Relaxed structures from a DFT study of these cases:
- an O vacancy with added 2 H near the interface of amorphous HfO2 on amorphous InGaZnO4
- an O vacancy near the interface of amorphous HfO2 on amorphous InGaZnO4

They can include metastable forms and reference structures, such as a clean host or a free molecule. Learned potentials proposed many of the starting structures, and made any amorphous part.

A periodic cell (Ga20H2Hf40In20O159Zn20, charge +4), relaxed in r2SCAN:
261
Lattice="11 0 0 0 11 0 0 0 26.3517" pbc="T T T"
O 2.565 1.193 0.032
Zn 7.115 5.205 0.058
In 1.811 9.262 0.062
O 6.046 8.485 0.211
O 5.171 0.057 0.489
Ga 0.895 4.116 0.592
O 3.503 8.117 0.825
O 4.089 4.777 0.894
O 0.225 5.717 0.937
Zn 5.388 1.93 1.03
In 8.935 2.554 1.003
O 0.21 8.251 1.171
O 8.054 9.737 1.411
O 8.959 7.002 1.539
Zn 7.259 7.863 1.632
In 10.128 10.045 1.691
O 6.921 5.339 1.936
In 4.819 9.576 1.876
In 4.126 6.455 2.038
O 1.336 10.281 2.034
Zn 7.496 0.476 2.071
In 2.076 1.223 2.075
O 7.006 2.434 2.166
O 1.434 3.336 2.234
Zn 3.396 3.763 2.417
Ga 0.496 6.888 2.365
O 9.532 1.008 2.541
O 4.012 1.929 2.483
O 9.377 3.902 2.678
Ga 8.627 5.623 2.733
O 5.579 7.76 2.825
O 2.193 6.523 2.952
Zn 6.125 3.973 3.082
O 6.132 10.832 3.239
O 3.628 10.106 3.528
O 4.452 4.767 3.66
O 10.456 6.225 3.72
In 0.195 4.118 3.849
O 10.162 9.504 3.814
Ga 1.843 9.889 3.832
H 2.522 6.664 3.93
Zn 8.409 2.585 4.044
Zn 4.482 0.817 4.054
O 1.44 0.763 4.191
O 7.938 6.147 4.449
In 10.295 0.49 4.664
In 9.251 7.869 4.778
Ga 6.914 10.456 4.846
O 6.891 3.463 4.926
In 5.611 7.404 4.859
O 10.15 2.731 5.1
O 3.444 6.703 5.056
O 7.299 8.722 5.114
O 8.206 0.759 5.267
O 1.609 8.867 5.285
O 3.779 2.309 5.458
O 1.43 3.999 5.455
In 3.478 4.597 5.612
O 5.518 0.233 5.811
Ga 7.349 5.024 5.838
Zn 5.565 2.332 6.077
In 2.106 1.178 6.214
O 5.739 5.813 6.217
Ga 2.87 7.924 6.276
O 0.176 0.017 6.516
O 4.686 8.495 6.586
O 9.918 7.773 6.701
Ga 10.901 3.415 6.801
Zn 0.415 9.014 6.969
Ga 8.075 1.219 7.122
Ga 4.821 10.242 7.227
O 8.348 5.062 7.364
O 3.052 10.721 7.482
O 6.655 2.31 7.593
O 1.084 2.225 7.709
O 9.408 2.431 7.708
O 3.321 4.67 7.668
O 0.015 5.026 7.682
Zn 5.625 7.056 7.739
Ga 9.677 6.334 7.795
O 1.886 7.633 7.751
O 8.673 10.771 8.05
Zn 1.742 5.735 8.266
In 10.57 0.696 8.53
O 7.314 7.396 8.613
O 5.887 10.578 8.624
In 7.905 3.602 8.909
O 0.574 9.75 8.898
In 7.602 9.356 9.149
Ga 2.415 10.094 9.182
Zn 2.135 2.496 9.255
Ga 4.291 4.641 9.311
O 4.589 6.566 9.264
Zn 5.598 1.427 9.367
O 4.07 2.76 9.533
O 10.22 6.922 9.494
O 3.699 9.028 9.929
O 6.183 4.59 9.978
O 2.215 0.589 10.187
O 7.271 2.016 10.185
O 2.5 5.481 10.196
Ga 10.891 8.59 10.204
O 10.172 1.185 10.493
In 6.403 6.728 10.52
Ga 3.197 7.263 10.523
O 8.982 4.125 10.636
O 9.223 9.311 10.636
Ga 9.671 5.826 10.883
O 6.481 8.903 10.945
O 1.448 2.834 11.023
O 1.447 8.022 11.07
O 5.123 0.676 11.182
Ga 4.899 9.872 11.152
In 8.362 0.661 11.317
Zn 0.763 0.69 11.577
In 3.504 1.891 11.568
Zn 6.888 3.429 11.654
Ga 1.795 4.49 11.73
O 8.189 6.576 11.65
O 0.037 5.224 11.929
O 4.611 6.838 11.877
O 3.598 3.949 12.157
In 9.898 3.233 12.385
O 0.283 9.976 12.488
In 8.565 8.54 12.578
O 7.965 2.193 12.837
Ga 4.566 5.287 12.842
O 4.206 9.435 12.785
Ga 1.069 8.345 12.951
O 8.003 10.559 13.004
O 6.265 4.573 13.139
O 10.812 1.589 13.204
O 2.649 1.005 13.252
O 10.389 7.513 13.32
O 2.006 6.679 13.424
Zn 5.485 8.243 13.476
O 1.237 3.959 13.607
Zn 7.775 5.861 13.727
O 7.205 7.692 13.868
Zn 10.32 10.755 13.919
O 9.384 4.615 13.961
Hf 0.199 5.731 14.12
Zn 3.242 10.323 14.148
Hf 1.458 2.145 14.414
Hf 7.438 0.973 14.572
O 4.271 5.513 14.679
O 1.821 8.838 14.719
O 5.666 2.244 14.995
Hf 2.97 7.073 15.232
Hf 5.668 4.218 15.346
O 4.655 8.211 15.287
O 9.002 10.902 15.34
O 0.678 0.298 15.505
O 8.452 2.364 15.694
O 7.311 5.23 15.697
O 6.105 10.82 15.696
O 2.908 2.619 15.802
O 1.625 5.613 15.837
O 0.132 2.789 15.887
O 10.178 6.018 15.909
O 3.359 10.714 16.038
Hf 9.153 4.276 16.161
Hf 4.511 1.253 16.437
Hf 10.02 1.168 16.552
Hf 1.226 9.676 16.648
Hf 5.793 9.032 16.709
O 7.449 7.992 16.908
O 2.349 7.796 17.1
O 10.76 8.217 17.124
O 5.357 4.231 17.298
Hf 1.716 3.322 17.404
Hf 0.577 6.369 17.451
O 10.821 4.292 17.632
O 5.014 7.34 17.838
O 10.36 10.557 17.811
O 5.778 1.422 18.008
O 8.255 4.597 17.953
Hf 6.68 6.067 18.076
Hf 8.976 8.703 18.083
O 3.399 2.248 18.233
O 9.266 1.972 18.281
O 2.179 10.167 18.287
O 0.953 1.866 18.503
O 5.019 9.848 18.484
O 2.057 5.064 18.553
O 7.873 10.344 18.557
Hf 3.459 8.393 18.877
Hf 5.132 3.171 19.086
O 8.02 7.136 19.182
Hf 9.72 3.788 19.281
O 10.52 5.993 19.335
Hf 2.431 0.792 19.539
Hf 9.525 0.416 19.579
O 1.588 7.632 19.637
Hf 6.203 0.183 19.66
O 5.768 5.222 19.689
O 9.922 8.676 19.927
O 6.737 2.421 20.128
O 4.434 1.167 20.338
Hf 1.328 5.641 20.384
O 2.818 9.843 20.548
O 0.334 0.087 20.552
O 8.515 4.765 20.559
O 4.186 7.501 20.559
O 4.051 3.765 20.747
O 0.352 3.912 20.729
O 9.507 2.188 20.773
Hf 9.22 6.693 20.835
O 8.017 0.053 20.931
Hf 0.709 9.012 20.975
O 2.121 1.853 21.293
O 5.871 9.807 21.326
Hf 4.584 5.644 21.464
Hf 7.421 3.456 21.675
Hf 0.232 2.119 21.821
O 0.141 6.846 21.778
O 7.816 7.729 21.943
O 2.527 5.819 22.004
Hf 4.018 9.194 22.034
Hf 3.96 2.196 22.207
Hf 7.656 9.698 22.334
O 6.361 5.162 22.386
O 10.09 9.246 22.42
O 2.005 8.577 22.613
O 6.003 2.328 22.797
O 4.069 0.049 22.891
O 8.89 5.55 22.865
O 4.789 7.464 23.081
O 4.041 4.108 23.233
O 8.484 2.832 23.293
O 0.273 0.652 23.394
Hf 7.216 6.611 23.538
Hf 1.477 6.826 23.473
O 0.187 3.189 23.578
O 8.462 10.743 23.949
O 2.836 1.823 24
O 6.767 8.598 24.157
Hf 10.354 9.989 24.196
Hf 9.594 4.34 24.259
O 6.099 0.206 24.516
Hf 7.049 2.005 24.56
O 0.048 5.769 24.651
Hf 4.12 0.443 24.922
Hf 1.023 1.714 24.922
O 3.068 6.407 24.867
O 0.593 8.267 24.88
O 3.485 9.518 25.014
Hf 4.115 4.573 25.094
Hf 4.657 7.8 25.113
O 5.729 5.916 25.152
O 8.448 6.183 25.243
O 5.294 2.71 25.535
O 9.178 8.9 25.585
O 8.096 3.634 25.681
Hf 7.351 9.966 25.7
O 2.251 3.626 25.769
O 0.312 10.887 25.912
Hf 10.124 7.121 25.997
H 2.66 2.78 26.159
O 10.712 2.9 26.208
O 7.926 0.983 26.266

A periodic cell (Ga20H2Hf40In20O159Zn20, charge +4), relaxed in r2SCAN:
261
Lattice="11 0 0 0 11 0 0 0 26.3517" pbc="T T T"
O 2.633 1.204 0.142
O 6.032 8.415 0.051
In 1.724 9.39 0.069
H 3.095 2.059 0.171
O 5.331 0.032 0.449
Ga 0.935 4.212 0.537
O 3.785 5.266 0.928
O 0.193 5.791 0.933
O 3.415 8.239 0.904
Zn 5.5 1.937 0.959
In 8.932 2.546 0.986
O 0.164 8.306 1.078
Zn 7.153 7.706 1.533
O 8.983 7.101 1.647
O 7.771 9.715 1.553
In 9.902 9.935 1.653
In 4.873 9.609 1.839
O 7.002 5.313 1.877
O 1.06 10.407 2.015
Zn 7.411 0.496 2.194
O 7.001 2.437 2.169
O 1.463 3.402 2.186
Zn 3.453 3.868 2.167
In 2.074 1.202 2.293
O 4.043 2.069 2.333
Ga 0.335 6.983 2.357
In 3.739 6.694 2.472
O 9.424 0.906 2.563
O 9.362 3.812 2.694
Ga 8.679 5.579 2.706
O 5.564 7.816 2.777
Zn 6.152 3.993 3.058
O 1.883 7.572 3.118
O 3.382 10.437 3.094
O 6.009 10.89 3.441
Ga 1.827 9.406 3.463
O 4.457 4.753 3.601
O 10.412 6.099 3.695
In 0.239 3.956 3.805
O 10.334 9.316 3.77
Zn 4.45 0.945 3.919
Zn 8.425 2.564 4.118
O 1.186 1.259 4.223
O 7.875 6.108 4.453
In 10.323 0.339 4.553
In 9.329 7.756 4.736
O 3.818 6.96 4.797
In 5.929 7.398 4.798
O 6.836 3.413 4.945
Ga 6.999 10.479 4.91
O 7.486 8.758 5.042
O 1.725 4.694 5.071
O 8.324 0.785 5.24
O 10.116 2.962 5.221
O 2.062 9.476 5.313
O 3.771 1.922 5.429
In 3.798 4.898 5.568
H 1.214 5.043 5.828
Ga 7.391 4.921 5.867
Ga 3.093 8.106 6.039
In 2.062 0.754 6.113
Zn 5.424 2.284 6.189
O 5.805 5.794 6.236
O 6.03 0.21 6.298
O 0.063 10.792 6.468
O 10.02 7.643 6.644
O 4.866 8.546 6.619
Zn 0.538 8.867 6.888
Ga 10.639 3.185 6.99
Ga 7.816 1.073 7.135
O 1.969 7.48 7.316
O 0.189 4.902 7.413
O 8.45 4.947 7.364
Ga 4.946 10.211 7.442
O 1.026 2.035 7.584
O 3.429 4.611 7.559
O 3.171 10.7 7.621
O 6.566 2.385 7.663
Ga 9.827 6.181 7.699
O 9.255 2.237 7.8
Zn 5.607 7.045 7.761
O 8.53 10.628 8.007
Zn 1.871 5.71 8.173
In 10.461 0.446 8.439
O 7.278 7.312 8.669
O 0.654 9.57 8.841
In 7.843 3.55 8.967
O 5.824 10.496 8.986
Zn 2.035 2.342 9.176
In 7.615 9.246 9.25
Ga 2.445 10.042 9.244
Ga 4.274 4.572 9.299
O 4.573 6.496 9.266
O 10.336 6.74 9.402
Zn 5.526 1.432 9.48
O 3.973 2.711 9.515
O 6.142 4.515 10.029
O 3.708 8.95 9.974
O 2.464 5.437 10.106
Ga 10.942 8.426 10.149
O 2.173 0.523 10.231
O 7.221 1.983 10.25
O 10.15 0.95 10.397
O 9.105 4.017 10.564
In 6.379 6.646 10.566
Ga 3.21 7.194 10.57
O 9.291 9.096 10.611
Ga 9.675 5.745 10.83
O 1.371 2.8 10.942
O 1.46 7.94 11.09
O 6.51 8.813 11.053
Ga 4.949 9.867 11.139
O 5.07 0.696 11.309
In 8.367 0.667 11.348
Zn 0.695 0.594 11.57
In 3.398 1.867 11.572
O 8.204 6.468 11.63
Zn 6.763 3.323 11.727
Ga 1.731 4.445 11.656
O 0.039 5.245 11.93
O 4.583 6.769 11.891
O 3.522 3.942 12.119
In 9.885 3.233 12.437
O 0.272 9.913 12.526
In 8.587 8.459 12.567
O 4.233 9.408 12.78
O 7.938 2.166 12.864
Ga 4.487 5.241 12.885
Ga 1.061 8.296 12.979
O 8.048 10.506 12.992
O 10.756 1.525 13.16
O 6.202 4.528 13.155
O 2.591 0.97 13.261
O 2.015 6.641 13.449
O 10.389 7.468 13.369
Zn 5.505 8.237 13.5
O 1.159 3.881 13.576
Zn 7.763 5.802 13.743
O 7.212 7.628 13.846
Zn 10.257 10.694 13.917
O 9.367 4.589 13.977
Hf 0.208 5.691 14.137
Zn 3.245 10.295 14.124
Hf 1.405 2.083 14.435
Hf 7.397 0.932 14.585
O 4.248 5.47 14.716
O 1.833 8.805 14.731
O 5.623 2.21 15.013
Hf 2.974 7.063 15.268
O 4.677 8.171 15.317
Hf 5.662 4.184 15.364
O 8.944 10.849 15.352
O 0.638 0.275 15.485
O 8.399 2.328 15.684
O 7.31 5.188 15.708
O 6.067 10.783 15.698
O 2.852 2.581 15.805
O 1.62 5.585 15.842
O 0.062 2.77 15.892
O 10.167 5.97 15.919
O 3.312 10.698 16.018
Hf 9.156 4.224 16.187
Hf 9.972 1.125 16.535
Hf 4.478 1.218 16.455
Hf 5.812 9.003 16.744
Hf 1.244 9.672 16.655
O 7.457 7.944 16.902
O 2.361 7.783 17.128
O 10.768 8.2 17.109
O 5.341 4.233 17.308
Hf 1.708 3.306 17.429
Hf 0.56 6.354 17.445
O 10.824 4.274 17.659
O 10.403 10.536 17.782
O 5.03 7.329 17.894
O 5.8 1.417 17.998
O 8.25 4.558 17.973
Hf 6.692 6.044 18.08
Hf 8.986 8.679 18.084
O 3.406 2.214 18.217
O 9.262 1.946 18.252
O 2.211 10.163 18.289
O 5.033 9.847 18.492
O 7.881 10.316 18.505
O 0.96 1.874 18.552
O 2.053 5.07 18.571
Hf 3.48 8.406 18.928
Hf 5.149 3.137 19.069
O 8.029 7.117 19.17
Hf 9.723 3.754 19.296
O 10.51 6.051 19.318
Hf 9.608 0.387 19.564
Hf 2.45 0.768 19.571
Hf 6.258 0.186 19.665
O 5.805 5.17 19.711
O 1.613 7.677 19.669
O 9.907 8.744 19.945
O 6.752 2.474 20.15
O 4.466 1.176 20.339
Hf 1.295 5.693 20.374
O 0.429 0.054 20.526
O 8.566 4.765 20.6
O 2.885 9.846 20.553
O 9.64 2.134 20.692
O 4.038 3.736 20.715
O 0.339 3.978 20.737
O 4.236 7.512 20.659
O 8.058 0.11 20.855
Hf 9.175 6.722 20.861
Hf 0.737 9.033 20.995
O 2.148 1.874 21.31
O 5.936 9.861 21.342
Hf 4.522 5.572 21.431
Hf 7.286 3.632 21.676
Hf 0.264 2.2 21.824
O 0.093 6.923 21.773
O 7.73 7.762 21.852
O 2.492 5.872 21.99
Hf 4.11 9.211 22.071
Hf 3.982 2.194 22.207
Hf 7.809 9.742 22.308
O 6.266 5.297 22.397
O 10.014 9.388 22.454
O 2.03 8.611 22.616
O 6.013 2.356 22.828
O 4.074 0.079 22.873
O 8.791 5.672 22.914
O 8.508 2.939 23.143
O 4.012 4.153 23.191
O 0.304 0.803 23.368
O 4.986 7.815 23.401
Hf 1.404 6.888 23.468
O 0.189 3.319 23.559
Hf 7.144 6.786 23.603
O 8.51 0.11 23.918
O 2.93 1.86 24.049
O 7.399 8.744 24.119
Hf 9.563 4.405 24.235
Hf 10.342 10.214 24.222
O 6.12 0.158 24.449
Hf 7.242 1.899 24.421
O 10.962 5.863 24.654
O 2.922 6.378 24.792
O 0.488 8.365 24.811
Hf 4.18 0.406 24.879
Hf 1.1 1.9 24.926
Hf 3.995 4.44 25.099
O 3.421 9.563 25.086
O 5.611 5.871 25.156
O 8.366 6.313 25.329
Hf 4.394 7.667 25.343
O 5.233 2.707 25.548
O 8.08 3.61 25.587
O 2.192 3.681 25.712
O 0.507 0.056 25.761
Hf 7.296 10.013 25.758
O 9.292 9.27 25.864
Hf 10.098 7.217 25.975
O 10.681 2.989 26.201
O 7.905 1.004 26.299
Zn 7.019 5.144 26.322

A periodic cell (Ga20H2Hf40In20O159Zn20, charge +4), relaxed in r2SCAN:
261
Lattice="11 0 0 0 11 0 0 0 26.3517" pbc="T T T"
O 2.68 1.192 0.123
H 3.13 2.054 0.149
O 6.055 8.395 0.054
In 1.747 9.364 0.062
O 5.361 0.02 0.442
Ga 0.958 4.201 0.516
O 3.828 5.246 0.917
O 0.227 5.776 0.941
O 3.434 8.228 0.908
Zn 5.542 1.922 0.963
In 8.959 2.539 0.994
O 0.198 8.29 1.091
Zn 7.184 7.661 1.528
O 9.016 7.07 1.624
O 7.777 9.691 1.555
In 9.911 9.899 1.663
In 4.926 9.586 1.826
O 7.079 5.282 1.885
O 1.067 10.399 2.047
O 1.519 3.331 2.113
Zn 7.442 0.479 2.2
O 7.039 2.426 2.195
Zn 3.483 3.858 2.167
In 2.127 1.169 2.257
O 4.087 2.062 2.337
Ga 0.342 6.957 2.376
In 3.754 6.677 2.458
O 9.449 0.882 2.557
O 9.44 3.773 2.716
Ga 8.76 5.552 2.737
O 5.587 7.786 2.765
Zn 6.178 4.003 3.058
O 1.899 7.546 3.132
O 3.414 10.439 3.055
Ga 1.886 9.379 3.433
O 6.031 10.87 3.44
O 4.483 4.769 3.596
O 10.404 6.148 3.73
In 0.34 3.599 3.825
O 10.299 9.311 3.779
Zn 4.482 0.933 3.917
Zn 8.404 2.569 4.13
O 1.122 1.417 4.194
In 10.311 0.304 4.544
O 7.863 6.084 4.46
O 3.82 6.987 4.797
In 5.939 7.38 4.788
In 9.321 7.741 4.756
O 1.74 4.772 4.859
Ga 7.002 10.467 4.925
O 6.809 3.402 4.96
H 1.281 5.608 5.032
O 7.48 8.745 5.066
O 8.322 0.78 5.243
O 10.045 2.997 5.288
O 2.103 9.538 5.274
O 3.747 1.909 5.409
In 3.787 4.932 5.554
Ga 7.377 4.91 5.875
Ga 3.104 8.156 6.033
In 2.047 0.766 6.107
Zn 5.4 2.288 6.187
O 5.791 5.794 6.238
O 6.013 0.221 6.286
O 0.078 10.786 6.452
O 4.868 8.563 6.627
O 9.992 7.644 6.675
Zn 0.51 8.859 6.914
Ga 10.604 3.229 7.036
Ga 7.803 1.082 7.14
O 1.943 7.48 7.25
O 8.405 4.951 7.388
Ga 4.938 10.226 7.445
O 3.402 4.601 7.528
O 1.002 2.046 7.573
O 0.11 4.901 7.573
O 3.156 10.701 7.617
O 6.539 2.381 7.671
O 9.229 2.239 7.828
Ga 9.765 6.201 7.755
Zn 5.615 7.057 7.754
O 8.527 10.625 7.991
Zn 1.831 5.69 8.1
In 10.45 0.46 8.434
O 7.284 7.316 8.67
O 0.634 9.58 8.848
In 7.817 3.553 8.98
O 5.823 10.508 8.983
Zn 2.011 2.357 9.169
O 4.56 6.505 9.243
Ga 2.429 10.054 9.244
Ga 4.245 4.586 9.285
In 7.604 9.255 9.252
O 10.271 6.796 9.447
Zn 5.511 1.445 9.481
O 3.95 2.724 9.502
O 6.116 4.523 10.027
O 3.691 8.956 9.963
O 2.451 5.443 10.077
O 2.153 0.537 10.222
Ga 10.915 8.462 10.183
O 7.206 1.983 10.263
O 10.144 0.966 10.395
Ga 3.192 7.195 10.55
O 9.052 4.035 10.603
In 6.361 6.648 10.561
O 9.263 9.152 10.635
O 1.353 2.812 10.937
Ga 9.649 5.76 10.856
O 6.485 8.811 11.046
O 1.448 7.947 11.087
Ga 4.929 9.869 11.136
O 5.04 0.697 11.295
In 8.367 0.664 11.352
Zn 0.685 0.604 11.568
In 3.38 1.881 11.563
Ga 1.719 4.462 11.635
Zn 6.779 3.335 11.733
O 8.177 6.488 11.651
O 0.03 5.251 11.93
O 4.564 6.768 11.876
O 3.501 3.952 12.115
In 9.886 3.235 12.445
O 0.266 9.911 12.513
In 8.566 8.473 12.584
O 4.215 9.406 12.776
O 7.944 2.167 12.87
Ga 4.479 5.244 12.877
Ga 1.058 8.295 12.977
O 8.001 10.511 12.992
O 10.755 1.522 13.163
O 6.195 4.534 13.155
O 2.584 0.975 13.255
O 2.007 6.641 13.444
O 10.38 7.474 13.366
Zn 5.495 8.246 13.496
O 1.142 3.882 13.576
Zn 7.753 5.813 13.751
O 7.197 7.641 13.871
Zn 10.279 10.69 13.925
O 9.36 4.595 13.98
Hf 0.203 5.695 14.137
Zn 3.237 10.302 14.122
Hf 1.406 2.09 14.435
Hf 7.397 0.927 14.582
O 4.245 5.471 14.711
O 1.828 8.806 14.728
O 5.625 2.208 15.01
Hf 2.972 7.063 15.261
O 4.673 8.173 15.317
O 8.95 10.842 15.34
Hf 5.657 4.183 15.36
O 0.642 0.271 15.482
O 8.403 2.321 15.686
O 7.307 5.186 15.715
O 6.069 10.78 15.701
O 2.856 2.581 15.804
O 1.621 5.587 15.835
O 0.064 2.76 15.897
O 10.168 5.967 15.924
O 3.31 10.701 16.015
Hf 9.159 4.218 16.186
Hf 9.972 1.117 16.532
Hf 4.487 1.213 16.456
Hf 5.821 8.993 16.739
Hf 1.251 9.67 16.658
O 7.469 7.939 16.905
O 2.368 7.779 17.125
O 10.777 8.194 17.112
O 5.342 4.22 17.304
Hf 1.717 3.297 17.434
Hf 0.569 6.347 17.445
O 10.835 4.268 17.656
O 10.416 10.531 17.78
O 5.04 7.32 17.888
O 5.813 1.407 17.998
O 8.259 4.548 17.973
Hf 6.706 6.036 18.074
Hf 8.997 8.669 18.088
O 3.419 2.202 18.216
O 9.274 1.937 18.253
O 2.223 10.155 18.29
O 5.047 9.837 18.489
O 7.899 10.311 18.509
O 0.972 1.87 18.566
O 2.067 5.061 18.566
Hf 3.493 8.396 18.925
Hf 5.164 3.127 19.067
O 8.044 7.105 19.17
Hf 9.738 3.745 19.294
O 10.526 6.04 19.32
Hf 9.623 0.38 19.565
Hf 2.467 0.758 19.573
Hf 6.275 0.175 19.665
O 5.815 5.163 19.703
O 1.628 7.666 19.669
O 9.924 8.732 19.948
O 6.767 2.462 20.151
O 4.483 1.163 20.338
Hf 1.314 5.681 20.373
O 0.442 0.045 20.53
O 8.58 4.754 20.597
O 2.9 9.834 20.553
O 9.65 2.128 20.695
O 4.054 3.725 20.712
O 0.357 3.966 20.732
O 4.252 7.501 20.654
O 8.076 0.098 20.861
Hf 9.194 6.708 20.86
Hf 0.753 9.021 20.998
O 2.169 1.861 21.313
O 5.956 9.845 21.34
Hf 4.547 5.559 21.427
Hf 7.317 3.61 21.68
Hf 0.282 2.187 21.818
O 0.113 6.91 21.775
O 7.755 7.751 21.855
O 2.514 5.858 21.988
Hf 4.13 9.195 22.066
Hf 4.005 2.183 22.204
Hf 7.828 9.729 22.315
O 6.295 5.28 22.389
O 10.036 9.375 22.46
O 2.049 8.595 22.617
O 6.037 2.341 22.831
O 4.097 0.062 22.869
O 8.818 5.651 22.913
O 8.534 2.918 23.152
O 4.042 4.143 23.187
O 0.322 0.791 23.368
O 5.009 7.797 23.395
O 0.217 3.307 23.549
Hf 1.427 6.87 23.467
Hf 7.173 6.764 23.602
O 8.536 0.091 23.932
O 2.958 1.846 24.04
O 7.423 8.724 24.126
Hf 9.591 4.385 24.24
Hf 10.369 10.199 24.227
O 6.148 0.139 24.443
Hf 7.262 1.886 24.429
O 10.992 5.841 24.662
O 2.95 6.365 24.791
O 0.513 8.347 24.816
Hf 4.208 0.389 24.873
Hf 1.129 1.889 24.916
Hf 4.027 4.426 25.097
O 3.45 9.545 25.084
O 5.646 5.858 25.153
O 8.397 6.296 25.324
Hf 4.423 7.653 25.334
O 5.264 2.691 25.549
O 8.102 3.595 25.591
O 2.216 3.672 25.69
O 0.551 0.04 25.759
Hf 7.322 9.998 25.761
O 9.321 9.258 25.876
Hf 10.125 7.195 25.986
O 10.697 2.983 26.179
O 7.923 0.993 26.311
Zn 7.053 5.136 26.328
